DFT results

HSE06 hybrid DFT predicts that the (100) face of TlLi2AsS4 (I-42m) (16.5 Å film) has a surface formation energy of 0.22 J/m2.

PET-OMAD-S (machine-learned potential) predicts that the (11-20) face of InMg2N (P63/mmc) (6.4 Å film) (remark: doubtful: the cells may differ in a second way, such as a distortion that only some of them made, so their differences needn't come from the stated change) has a surface formation energy of 1.20 J/m2.

DFT-LDA gives beta-manganese tetraborate a maximum spin magnetic moment on a single atom of 4.506 Bohr magnetons.

r2SCAN+SOC predicts that the (100) face of IrRu5Nb4 (P-1) (8.9 Å film) has a workfunction of 4.17 eV.

HSE06 hybrid DFT gives the neutral Ta vacancy (6-fold site) in WTa2N3 (P3) (36-atom cell) a density of states within about 0.4 eV of the Fermi energy of 0.150 states/eV per atom.

DFT-LDA gives the neutral H vacancy (site 3 of 5) in InNH5OF4 (P-1) (24-atom cell, from the pure elements) a formation energy E_f of 3.41 eV.

MACE-MPA-0 (machine-learned potential) gives RuLaGe3 (I4mm) a mean atomic volume of 20.4 Å^3/atom.

r2SCAN meta-GGA predicts that Sn substituting for Ga in Cr6GaGe (Pm-3) (1 in 4) has a lattice constant a of 4.577 Å, a ⟨dNN⟩ (dopant site, 12-fold coordination) of 2.636 Å and a ΔV_atom/V_atom of 1.834 %.

HSE06 hybrid DFT predicts that the (100) surface of Mn2Fe5Al (I4/mmm) (5.8 Å film) has a magnetic moment of 2.64 μB/atom.

DFT (PBEsol) predicts that the (010) face of ScLa3O6 (Amm2) (18.7 Å film) has an IP of 4.79 eV.

LAK predicts that a Pd substitutional (12-fold site) in Cr (chromium) (Pm-3n) (1 in 32) has a density of states within about 0.4 eV of the Fermi energy of 0.733 states/eV per atom.

r2SCAN meta-GGA predicts that the neutral Zr self-interstitial in Rh8ZrSb2 (Immm) (33-atom cell, from the pure elements) has a formation energy E_f of -2.88 eV.